Computed values

[ωB97M-V//r2SCAN+rVV10] SrF2(111), reaction SrBr2* → Sr vacancy + SrBr2(g) at a top Sr atom (originally bonded to 7 F), 1.29 nm² cell (remark: not checked against measurements; a state may be metastable): ΔE_des of the etch product = 6.53 eV
[DFT-r2SCAN] amorphous oxide with a metal composition of In:Ga:Zn = 4:1:1, Zn atom (neighbours O at 1.91, 1.91 and 2.06 Å; H at 1.64 Å; nearest metal Ga at 3.01 Å; 1.64 Å from the defect) at an O vacancy with one H 2.6 Å away (charge -1; as H on metal; the missing O was bonded to 3 In and 1 Zn; the metals nearest to the vacant site are Ga at 1.7 Å, In at 1.7 Å, In at 2.5 Å, In at 2.9 Å and Zn at 3.2 Å) (remark: not checked against measurements; a learned potential made the glass; metals trap two of the electrons, and in HSE06 such forms are almost never as stable as charge +1; without the cell's charged background, about 0.2 eV higher per unit of positive charge; with the core hole its sign may differ): initial-state chemical shift of the Zn 1s binding energy from its mean in the defect-free film = 0.04 eV, defect-induced initial-state shift in the Zn 1s binding energy of the same atom = 0.43 eV
[RPBE ΔSCF on r2SCAN+rVV10 geometries] clean cubic TaN(100) in a distorted geometry, Cl atom (bonded to Si) of intact adsorbed Si2Cl6, θ = 0.65 nm⁻² (remark: not checked against measurements; the thin slab distorts; the surface is metastable, as it has a lower form; partly dissociated, with a bond stretched by over 18%; the slab is probably too thin, so it may be 0.4 eV off; a charge-transfer final state, so the main line may lie higher): Cl 2p3/2 BE shift (after adding the work function of the surface without adsorbates, reference: Cl attached to Si in Si2Cl6 vapor) = -3.39 eV
[DFT-PBEsol] Al0.75Sc0.25N, layered hexagonal, buckling suppressed by constraint, cation-site dopants Mg (2.08%) and Hf (2.08%), σ = 0, single SQS configuration, Al34Sc12HfMgN48 (remark: not checked against measurements): energy referenced to the wurtzite polymorph = 65.4 meV per formula unit
[DFT-HSE06] ordered Hf0.5Zr0.5O2 (space group #7), Ti–Sr defect pair (TiHf–SrHf), polar orthorhombic phase, Hf and Zr in alternate (001) planes, charge -1, spin 1/2, about C1 symmetry, nucleus: O with 1 O at 2.07 Å, 1 Hf at 2.08 Å, 1 Zr at 2.10 Å and 1 Sr at 2.33 Å, with the most spin (remark: this charge is never the stable one): p-orbital spin population in the atom's PAW sphere = 0.507 electrons
[DFT-r2SCAN] MoSi2 (space group #139), In diffusion by exchange with a vacancy, substitutional on the Si site, paired with V_Si (remark: this method missed its lab check; may not be converged with the cell's size): Q at fixed vacancy concentration = 0.64 eV
[r2SCAN on HSE06 geometries] monoclinic HfO2, Ca substitutional on Hf (CaHf), charge -1, spin 1/2, about C1 symmetry, nucleus: O with 2 Hf at 1.96 to 2.04 Å and 1 Ca at 2.20 Å, 2.93 Å from the atom with the most spin (remark: this charge is never the stable one): ¹⁷O C_Q = 1.74 MHz, N↑ − N↓ in the atom's Voronoi cell = 0.029 electrons
[RPBE//rev-vdW-DF2] Rh(acac)(CO)2* → Rh(CO)2* + acac* on Rh(111)/C2H5 (5.1 C2H5 per nm²), 1.57 nm² cell, acac: acetylacetonate (remark: the barrier may be too high, as the path starts above the reactants' lowest state; a lower path may have been missed): transition-state level on the energy profile, with the gas-phase reactant as zero = 4.74 eV
[RPBE on rescaled r2SCAN geometries] an extra C atom in amorphous Al60Ti40, in one cell, at the most stable site, with nearby atoms Ti 2.00, Ti 2.03, Al 2.14, Ti 2.15, Ti 2.18, Ti 2.25 Å away, without zero-point energy (remark: not checked against measurements; a learned potential made the glass): solution energy per atom at the lowest-energy site, referenced to diamond = -0.96 eV
[DFT-HSE06] Si₂=N• dangling bond with added H near the polar-face Si3N4/Al0.25Ga0.75N interface, 1.8 Å into amorphous Si3N4 from interface 2 (N face, (000-1), of Al0.25Ga0.75N) (remark: one site in one model; a lower structure may be missing; not checked against measurements): E_b(H) at constant q = 0 (vs. free H atom, E_b > 0 means bound) = 4.75 eV, E_bind(H) (relative to the isolated atom, ε_F at the VBM of Al0.25Ga0.75N, positive if exothermic) = 4.75 eV, binding energy relative to an isolated H atom with the Fermi level at midgap of Al0.25Ga0.75N (positive = bound) = 4.51 eV, hydrogen binding energy referenced to the isolated atom in the n-type limit (Fermi energy at the CBM of Al0.25Ga0.75N, positive if favorable) = 2.65 eV
[HSE06 on r2SCAN+rVV10 geometries] NaCl-type AlN with 6.25% Mg and 2.08% Mo substitution on the cation sublattice, σ = 0, single SQS configuration, Al44Mg3MoN48 (remark: this method missed its lab check): theoretical band gap E_g (counting any defect levels) = 1.7 eV
[PBEsol on rescaled r2SCAN geometries] Ta2AlC (space group P63/mmc), B trapped at a vacancy of C, B next to 6 Ta, including the vacancy's formation, B taken from B2H6 with release of H2, removed C referred to the pure element (remark: not checked against measurements): solution energy without ZPE correction = 0.27 eV, ZPE-corrected solution energy (ZPE from r2SCAN) = -0.03 eV
[DFT-HSE06] baddeleyite (ZrO2), C–Al defect pair (CO–AlZr), charge +2, spin 1/2, on the O site with 3 Zr at a mean 2.09 Å, about C1 symmetry, nucleus: O with 1 Al at 1.88 Å and 3 Zr at 2.19 to 2.30 Å, 2.72 Å from the atom with the most spin (remark: the sign means little, as η is near 1): ¹⁷O C_Q = 0.95 MHz, quadrupolar asymmetry parameter η_Q = 0.97
[PBEsol + non-self-consistent spin-orbit coupling on rescaled r2SCAN geometries] W2N (space group #141), freestanding 0.64-nm-thick (100)-oriented thin film, at 300 K, for charge transport in the [010] direction in a slab of 3 atomic planes (remark: not checked against measurements): width-normalized ballistic conductance at ΔE_F = -0.2 eV = 4.11 G₀/nm, width-normalized ballistic conductance at ΔE_F = -0.1 eV = 5.20 G₀/nm, width-normalized ballistic conductance at ΔE_F = +0.1 eV = 3.90 G₀/nm, width-normalized ballistic conductance at ΔE_F = +0.2 eV = 4.61 G₀/nm
[HSE06 on r2SCAN geometries] amorphous oxide with a metal composition of In:Ga:Zn = 1:4:1, O atom (bonded to 1 In and 2 Ga; 3.72 Å from the defect) at interstitial H (charge +1; as a hydroxyl; nearest metals Ga at 2.4 Å, Zn at 2.5 Å, In at 2.6 Å, In at 2.8 Å and Zn at 3.4 Å) (remark: such values missed their lab check; a learned potential made the glass): ¹⁷O quadrupolar coupling constant C_Q = 6.25 MHz
[PBEsol ΔSCF on r2SCAN+rVV10 geometries] SiO2(101) (α-cristobalite, single SiOH: 4.9 nm⁻²), C atom (in C16H41N4Nb; bonded to 3 H and C; one of 9 alike) of reacted Nb(NtBu)(NEt2)3 (turned into C16H41N4Nb (with H2 from the slab, on O)), θ = 0.61 nm⁻² (remark: not checked against measurements; other products may be lower): core-level C 1s binding-energy shift (relative to C bonded to 3 H and C in gaseous Nb(NtBu)(NEt2)3, a mean over 9 such atoms) = 0.65 eV